Computed values

| Compound | Symmetry | Case | Functional | Result |
|---|---|---|---|---|
| Zr3Ru2NbN6 | P3m1 | - | r²SCAN | electronic DOS in a window of about ±0.4 eV centered on the Fermi energy 0.233 states/eV per atom |
| W2Cr3Si | Amm2 | - | AM05 | electronic DOS in a window of about ±0.2 eV centered on the Fermi energy 0.684 states/eV per atom |
| rhombohedral GaScCO | R-3m | cell parameters taken from ScAlCO | GGA-PBEsol | calculated minimum vertical band gap 1.448 eV |
| cubic In4N3P | P-43m | - | r²SCAN | mean atomic volume 17.8 Å³/atom |